HSE06 (relaxed in HSE06) gives O interstitial in amorphous In-Ga-O (In:Ga = 1:2) (peroxo species when q = 0, r(O–Ga) = 1.90, 2.05 Å and, for the partner atom, r(O′–Ga) = 1.97, 2.01 Å) (remark: a learned potential made the glass; not checked against measurements, and a related check on crystals missed; one site in one model; includes a lasting rearrangement of the glass) an effective correlation energy U of -0.95 eV. r2SCAN+rVV10 gives the band of the Si-H stretch of SiH bonded to three Si (2 modes per cell) at the reacting site before the step Cl* + H* → HCl(g) (at two bonded surface atoms (Ge-Cl and Ge-H)) on otherwise H-saturated Si(110) surface (slab model with a cell area of 1.3 nm²) a harmonic freq. (intensity-weighted avg.) of 2182 1/cm, a Morse estimate of the anharmonic vibrational wave number of 2103 1/cm and a harmonic vibrational frequency upon H-to-D isotopic substitution of 1569 1/cm. r2SCAN+rVV10 on rev-vdW-DF2 geometries predicts that an ordered monolayer of the carboxylic acid C19H38O2 (R-COOH → RCOO* + H*, R = octadecyl, H* on a surface anion) on bare (-111) surface of the monoclinic polymorph of ZrO₂ (4.51 molecules per square nanometre, with 2 in the computational cell) (remark: not checked against measurements) has a monolayer formation energy per molecule from the uncoated substrate and the vapor (negative values favorable) of -3.60 eV. r2SCAN+rVV10 gives a free-standing (010) film of 8 cation layers cut from monoclinic (P21/c) Hf0.5Zr0.5O2 (Hf and Zr in alternate planes, bare) (remark: not checked against measurements) an average bond length d_avg in cation layer 7 counted from the side where the vacuum level is higher of 2.137 angstrom and an average bond length d_avg in cation layer 8 counted from the side where the vacuum level is higher of 2.086 angstrom.